DFT results

* tetragonal Hf5Ru4Co (P4/mmm, no. 123): DFT (LDA) density of states within about 0.2 eV of the Fermi level 0.432 states/eV per atom
* tetragonal RuPtNi2Al4(110) (P4mm, no. 99), d_slab = 10.6 Å: DFT-PBEsol density of states within about 0.2 eV of the Fermi level 0.452 states/eV per atom
* TiNb3Ga2, (010)-oriented film, ~13 Å thick, indexed on the ordered crystal's axes, outermost Ga replaced by Al: DFT (LDA) density of states within about 0.2 eV of the Fermi level 1.001 states/eV per atom
* monoclinic Ni3Cu4(100) (C2/m, no. 12), d_slab = 8.2 Å: BEEF-vdW density of states within about 0.2 eV of the Fermi level 0.942 states/eV per atom